Computed values

crystal, case, functional, remark, result
first saddle point on the aqueous pathway for Si-Si bond cleavage in Si(SiH3)(OH)2-SiH3 (Si cluster model) by HF2⁻, "4 further explicit waters, etchant at 1 mol/L, associative path; at this point: Si-F forms and H transfer", ωB97M-V/SMD//B3LYP-D4, -, Wiberg bond order (WBO) of the silicon–silicon bond to the leaving group 0.92; charge of the central Si in Knizia's intrinsic atomic orbital scheme 1.10 e; IAO-derived partial atomic charge on the Si being displaced 0.33 e; Wiberg bond index of the forming Si–F bond 0.17
first transition state in the aqueous oxidation of the Si-Si bond of SiF3-Si(SiH3)2GeH3 (a cluster model of SiGe) by H2O2, "3 further explicit waters, etchant at 1 mol/L, multistep oxidation; at this point: Si-O forms and H transfer", ωB97M-V/SMD//B3LYP-D4, -, Wiberg bond order (WBO) of the silicon–silicon bond to the leaving group 0.86; charge of the central Si in Knizia's intrinsic atomic orbital scheme 1.67 e; IAO-derived partial atomic charge on the Si being displaced -0.23 e; Wiberg bond index of the forming Si–O bond 0.41
the first transition state in the aqueous oxidation of the Si-Si bond of Si(OH)3-Si(GeH3)3 (a cluster model of SiGe) by HO2⁻, "3 further explicit waters, etchant at 1 mol/L, multistep oxidation; at this point: Si-O forms", ωB97M-V/SMD//B3LYP-D4, -, Wiberg bond order (WBO) of the silicon–silicon bond to the leaving group 0.86; charge of the central Si in Knizia's intrinsic atomic orbital scheme 1.55 e; IAO-derived partial atomic charge on the Si being displaced -0.10 e; Wiberg bond index of the forming Si–O bond 0.21
the intermediate in the aqueous oxidation of the Si-Si bond of SiF3-Si(GeH3)3 (a cluster model of SiGe) by H2O2, "3 further explicit waters, etchant at 1 mol/L, multistep oxidation; at this point: adduct", ωB97M-V/SMD//B3LYP-D4, -, Wiberg bond order (WBO) of the silicon–silicon bond to the leaving group 0.84; charge of the central Si in Knizia's intrinsic atomic orbital scheme 1.68 e; IAO-derived partial atomic charge on the Si being displaced -0.14 e; Si-O Wiberg bond order (new bond) 0.52
first intermediate in the aqueous oxidation of the Si-Si bond of Si(OH)3-Si(GeH3)3 (a cluster model of SiGe) by peracetic acid, "3 further explicit waters, etchant at 1 mol/L, multistep oxidation; at this point: adduct", ωB97M-V/SMD//B3LYP-D4, -, Wiberg bond order (WBO) of the silicon–silicon bond to the leaving group 0.78; charge of the central Si in Knizia's intrinsic atomic orbital scheme 1.57 e; IAO-derived partial atomic charge on the Si being displaced -0.13 e
"second transition structure for HO2⁻ oxidation of the Si-Si bond in water, SiH(SiH3)2-SiH3 cluster model of silicon", "1 further explicit water, etchant at 1 mol/L, multistep oxidation; at this point: Si-O forms, Si-Si breaks and O-O breaks", ωB97M-V/SMD//B3LYP-D4, -, Wiberg bond order (WBO) of the silicon–silicon bond to the leaving group 0.62; charge of the central Si in Knizia's intrinsic atomic orbital scheme -0.07 e; IAO-derived partial atomic charge on the Si being displaced 0.73 e; Wiberg bond index of the forming Si–O bond 0.13
"the third transition state in the aqueous oxidation of the Si-Si bond of Si(OH)2-Si on an edge of a ten-atom cage cut from silicon and capped with H, as on a (100) face (a cluster model of silicon) by H2O2 with HCl", "3 further explicit waters, etchant at 1 mol/L, its parts already together, multistep oxidation; at this point: Si-O forms, Si-Si breaks, O-O breaks and H transfer", ωB97M-V/SMD//B3LYP-D4, -, Wiberg bond order (WBO) of the silicon–silicon bond to the leaving group 0.66; charge of the central Si in Knizia's intrinsic atomic orbital scheme 1.20 e; IAO-derived partial atomic charge on the Si being displaced 0.02 e
the second transition state in the aqueous oxidation of the Si-Si bond of SiH(SiH3)F-SiH3 (a cluster model of silicon) by H2O2 with HCl, "3 further explicit waters, etchant at 1 mol/L, its parts already together, multistep oxidation; at this point: 2 Si-O bonds form, Si-Si breaks, O-O breaks and H transfer", ωB97M-V/SMD//B3LYP-D4, -, Wiberg bond order (WBO) of the silicon–silicon bond to the leaving group 0.77; charge of the central Si in Knizia's intrinsic atomic orbital scheme 0.85 e; IAO-derived partial atomic charge on the Si being displaced 0.37 e; Wiberg bond index of the forming Si–O bond 0.05
second transition state in the aqueous cleavage of the Si-Si bond of SiH-Si under the dimer of a nine-atom cage cut from Si(100) and capped with H (a cluster model of silicon) by HF2⁻, "3 further explicit waters, etchant at 1 mol/L, associative path; at this point: Si-Si breaks and H transfer", ωB97M-V/SMD//B3LYP-D4, -, Wiberg bond order (WBO) of the silicon–silicon bond to the leaving group 0.30; charge of the central Si in Knizia's intrinsic atomic orbital scheme 0.60 e; IAO-derived partial atomic charge on the Si being displaced -0.23 e
"first transition state in the aqueous oxidation of the Si-Si bond of SiF-Si at a corner of a ten-atom cage cut from silicon and capped with H, as on a (111) face (a cluster model of silicon) by ClO⁻", "3 further explicit waters, etchant at 1 mol/L, multistep oxidation; at this point: Si-O forms", ωB97M-V/SMD//B3LYP-D4, the vibrations don't confirm a saddle, Wiberg bond order (WBO) of the silicon–silicon bond to the leaving group 0.96; charge of the central Si in Knizia's intrinsic atomic orbital scheme 0.59 e; IAO-derived partial atomic charge on the Si being displaced 0.21 e
second transition state in the aqueous oxidation of the Si-Si bond of SiF3-SiH2CH3 (a cluster model of carbon-doped silicon) by H2O2, "3 further explicit waters, etchant at 1 mol/L, multistep oxidation; at this point: Si-O forms, Si-Si breaks, O-O breaks and H transfer", ωB97M-V/SMD//B3LYP-D4, -, Wiberg bond order (WBO) of the silicon–silicon bond to the leaving group 0.70; charge of the central Si in Knizia's intrinsic atomic orbital scheme 1.71 e; IAO-derived partial atomic charge on the Si being displaced 0.54 e
third transition state in the aqueous oxidation of the Si-Si bond of SiF3-SiH2F (a cluster model of silicon) by H2O2, "3 further explicit waters, etchant at 1 mol/L, multistep oxidation; at this point: 2 Si-O bonds form, Si-Si breaks, O-O breaks and H transfer", ωB97M-V/SMD//B3LYP-D4, -, Wiberg bond order (WBO) of the silicon–silicon bond to the leaving group 0.60; charge of the central Si in Knizia's intrinsic atomic orbital scheme 1.53 e; IAO-derived partial atomic charge on the Si being displaced 1.08 e; Wiberg bond index of the forming Si–O bond 0.23
"second transition state in the aqueous cleavage of the Si-Si bond of Si(OH)2-Si on an edge of a ten-atom cage cut from silicon and capped with H, as on a (100) face (a cluster model of silicon) by HF with H3O⁺", "3 further explicit waters, etchant at 1 mol/L, its parts already together, associative path; at this point: Si-Si breaks and 3 H transfers", ωB97M-V/SMD//B3LYP-D4, -, Wiberg bond order (WBO) of the silicon–silicon bond to the leaving group 0.10; charge of the central Si in Knizia's intrinsic atomic orbital scheme 1.54 e; IAO-derived partial atomic charge on the Si being displaced -0.43 e
intermediate in the aqueous oxidation of the Si-Si bond of Si(SiH3)2F-SiH3 (a cluster model of silicon) by H2SO5, "3 further explicit waters, etchant at 1 mol/L, its parts already together, multistep oxidation; at this point: adduct", ωB97M-V/SMD//B3LYP-D4, -, Wiberg bond order (WBO) of the silicon–silicon bond to the leaving group 0.91; charge of the central Si in Knizia's intrinsic atomic orbital scheme 0.62 e; IAO-derived partial atomic charge on the Si being displaced 0.36 e; Si-O Wiberg bond order (new bond) 0.43
"second transition state in the aqueous oxidation of the Si-Si bond of SiHF-Si on an edge of a ten-atom cage cut from silicon and capped with H, as on a (100) face (a cluster model of silicon) by ClO⁻", "3 further explicit waters, etchant at 1 mol/L, multistep oxidation; at this point: Si-O forms, Si-Si breaks and O-Cl breaks", ωB97M-V/SMD//B3LYP-D4, -, Wiberg bond order (WBO) of the silicon–silicon bond to the leaving group 0.72; charge of the central Si in Knizia's intrinsic atomic orbital scheme 0.89 e; IAO-derived partial atomic charge on the Si being displaced 0.03 e
"first transition state in the aqueous cleavage of the Si-Si bond of Si(OH)2-Si on an edge of a ten-atom cage cut from silicon and capped with H, as on a (100) face (a cluster model of silicon) by water (helped by H3PO4)", "3 further explicit waters, etchant at 1 mol/L, associative path; at this point: Si-O forms", ωB97M-V/SMD//B3LYP-D4, -, Wiberg bond order (WBO) of the silicon–silicon bond to the leaving group 0.84; charge of the central Si in Knizia's intrinsic atomic orbital scheme 1.15 e; IAO-derived partial atomic charge on the Si being displaced -0.11 e; Wiberg bond index of the forming Si–O bond 0.21
intermediate in the aqueous oxidation of the Si-Si bond of SiH(OSiH3)2-SiH3 (a cluster model of silicon's native oxide) by H2O2 with NH3, "3 further explicit waters, etchant at 1 mol/L, its parts already together, multistep oxidation; at this point: adduct", ωB97M-V/SMD//B3LYP-D4, -, Wiberg bond order (WBO) of the silicon–silicon bond to the leaving group 0.89; charge of the central Si in Knizia's intrinsic atomic orbital scheme 1.19 e; IAO-derived partial atomic charge on the Si being displaced 0.30 e
"TS-2 of aqueous OH⁻ attack cleaving the Si–Si bond in SiH(SiH3)2-SiH3, a silicon cluster model", "2 further explicit waters, etchant at 1 mol/L, associative path; at this point: Si-Si breaks", ωB97M-V/SMD//B3LYP-D4, -, Wiberg bond order (WBO) of the silicon–silicon bond to the leaving group 0.47; charge of the central Si in Knizia's intrinsic atomic orbital scheme 0.57 e; IAO-derived partial atomic charge on the Si being displaced -0.05 e
the first intermediate in the aqueous cleavage of the Si-Si bond of SiH(OH)2-SiH3 (a cluster model of silicon) by HF2⁻ with NH4⁺, "3 further explicit waters, etchant at 1 mol/L, its parts already together, associative path; at this point: adduct", ωB97M-V/SMD//B3LYP-D4, -, Wiberg bond order (WBO) of the silicon–silicon bond to the leaving group 0.90; charge of the central Si in Knizia's intrinsic atomic orbital scheme 1.28 e; IAO-derived partial atomic charge on the Si being displaced 0.27 e; Si-F Wiberg bond order (new bond) 0.42
INT1 on the aqueous pathway for HF2⁻ scission of the Si–Si bond of the silicon model cluster Si(OH)3–SiF3, "3 further explicit waters, etchant at 1 mol/L, associative path; at this point: adduct", ωB97M-V/SMD//B3LYP-D4, -, Wiberg bond order (WBO) of the silicon–silicon bond to the leaving group 0.71; charge of the central Si in Knizia's intrinsic atomic orbital scheme 1.59 e; IAO-derived partial atomic charge on the Si being displaced 1.46 e; Si-F Wiberg bond order (new bond) 0.46